Simulation summary

- LaScNi10 [Pmmm, no. 47], neutral Ni vacancy (site 1 of 5), 24-atom cell: WC D(E) averaged from about 0.4 eV below to about 0.4 eV above EF 1.287 states/eV per atom, spin polarization around the Fermi energy -26.54 %, net spin magnetic moment per cell 4.686 μB, maximum local spin moment 0.326 μB
- Hg3ZrSe2Cl6 [P21/c, no. 14], Ga-on-Hg substitution (site 1 of 2), 16.7% Ga: EV93 calculated largest Eg near the Fermi energy 1.797 eV, calculated ε(lowest unoccupied) − ε(highest occupied) 0.138 eV
- K4I3Cl [Pm-3m]: DFT-r2SCAN cell volume per atom 42 Å³/atom
- Co3Ni3Cu [P63/m], (10-10) surface, 11.3 Å film: DFT-r2SCAN specific surface energy 2.4 J m-2
- YGa2AlN4 [Pmm2, no. 25], neutral antisite Al on the Y sublattice, 32-atom cell: DFT-HSE06 calculated largest Eg near the Fermi energy 2.932 eV, calculated ε(lowest unoccupied) − ε(highest occupied) 2.932 eV
- TaTiCo6 [Pmm2, no. 25]: vdW-DF-C09 magnetization M 0.7 Bohr magnetons per atom
- ZrSn3S6Te2 [Cm], Br substituting for S (site 2 of 4), 1 in 12: DFT (LDA) substitution energy E_sub -0.6 eV
- CdCoOS(100) surface [P4/nmm, no. 129], 11.2 Å film: DFT-HSE06 (remark: doubtful: the run may have ended in a false, metastable or unconverged electronic or spin state) calculated band-gap energy 0.0 eV
- B5N3PAs [Imm2, no. 44], neutral As vacancy, 50-atom cell: DFT-r2SCAN calculated largest Eg near the Fermi energy 1.661 eV, calculated ε(lowest unoccupied) − ε(highest occupied) 0.000 eV
- Ta3Ru [Pm-3n, no. 223], neutral Ta vacancy, 32-atom cell: PBEsol+DMFT maximum long-time d-shell magnetic moment in the paramagnetic phase 0.064 μB, largest instantaneous d-shell moment m_inst 1.550 μB
- 3R beta-CuCNS [R3m, no. 160], Co-on-Cu substitution, 25% Co: PBEsol+SOC calculated ε(lowest unoccupied) − ε(highest occupied) 0.462 eV
- Ca3PdIn3Sn2 [P-62m, no. 189]: DFT-r2SCAN E_form -0.7 eV/atom